Computed values

With r2SCAN+rVV10, we obtain for SnSr₂I₆ (C2/m) (+3% biaxial strain parallel to (001), zero out-of-plane strain) a computed energy band gap of 2.56 eV.
With HSEsol, we obtain for Pd3In (Pm-3m) (-1.6% uniaxial strain along [110]) an average DOS within approximately ±0.2 eV of the Fermi level of 0.463 states/eV per atom, an average electron speed at the Fermi level of 5.667 10⁵ m/s, an energy relative to the unstrained structure of 1.474 meV per atom and a stress along the uniaxial loading direction (positive for tension) of -1.319 GPa.
With hybrid DFT (HSE06), we obtain for Ba (elemental barium) (Im-3m) an average DOS within approximately ±0.2 eV of the Fermi level of 0.984 states/eV per atom and an average electron speed at the Fermi level of 4.757 10⁵ m/s.
With DFT (r2SCAN), we obtain for Al₅N₂As₃ (R3m) (at the lattice parameters of Ga₅N₂As₃) an average DOS within approximately ±0.2 eV of the Fermi level of 0.056 states/eV per atom.
With DFT-PBEsol, we obtain for InBa₅ (P4/mmm) ((100) in-plane biaxial strain of +2.4%) a computed energy band gap of 0.00 eV.
Calculations on TlNbO₃ (thallium metaniobate) (R3m) with hybrid DFT (HSE06) (remark: without LO-TO splitting) yield a highest Γ-point phonon frequency of 647 cm⁻¹.
Calculations on Ni₂LaMgP₂ (P-3m1) ((11-20) in-plane biaxial strain of -1%) with hybrid DFT (HSE06) (remark: without LO-TO splitting) yield a highest Γ-point phonon frequency of 335 cm⁻¹.
With r2SCAN+rVV10, we obtain for SnAs₄Se₇ (P-3m1) (remark: without LO-TO splitting) a highest Γ-point phonon frequency of 245 cm⁻¹.
Calculations on MoWTaC₃ (R3) with PBEsol+DMFT yield a largest screened d-shell local moment in the paramagnetic phase of 0.101 μ_B, a largest instantaneous d-electron local moment of 1.705 μ_B and a quasiparticle mass enhancement 1/Z of 1.025.
Calculations on PbSi₇C₈ (P-4m2) with DFT (r2SCAN) yield a formation energy of -0.06 eV atom⁻¹.
With DFT (r2SCAN), we obtain for TaAu₃Se₄ (P-43m) (remark: doubtful: two programs disagree under PBEsol) a cell volume per atom of 28.1 Å3/atom.
With DFT (r2SCAN), we obtain for MgHg2SSe2 (Cmc21) a cell volume per atom of 27.1 Å3/atom.